Calculated properties

InScO₃ (C2/m), (100) surface, 11.5-Å-thick slab by BLYP → calculated band gap 2.11 eV